First-principles data

[DFT-PBEsol] PbLi2F6(11-20) surface (No. 162), 5.0 Å film: theoretical min. direct gap = 2.768 eV